First-principles data

Crystal, Symmetry, Functional, Magnetization M [μB per atom]
Li₄H₃, "P3̄m1, #164", rev-vdW-DF2, 0.00
LiYAu₂, "Fm3̄m, #225", r²SCAN, 0.00
KAcThTe₄S₂, "I4mm, #107", r²SCAN+rVV10, 0.00
Zn₃BeS₄, "Pm, #6", r²SCAN, 0.00
BaRhH₂, "P4/mmm, #123", r²SCAN, 0.00
Pb₂CdAuO₆, "Cmmm, #65", PBEsol, 0.00
CsAg, "Fm3̄m, #225", r²SCAN, 0.00
Na2CdSn, P63/mmc, rev-vdW-DF2, 0.00
Na₂Ni₃As₃, "P6̄m2, #187", r²SCAN+rVV10, 0.00
Tl₂Cu₂HfTe₄, "P4₂/mcm, #132", r²SCAN+rVV10, 0.00
NaCuTiS₃, "Cmcm, #63", r²SCAN+rVV10, 0.00
Na4B2O5, C2/c, r²SCAN, 0.00
KSb₂, "Fd3̄m, #227", PBE, 0.00
La₄Ti₃O₁₂, "R3̄, #148", r²SCAN, 0.00
Li₅AgAs₂, "P3m1, #156", HSE06, 0.00
LiAgHgI₄, "P222, #16", r²SCAN, 0.00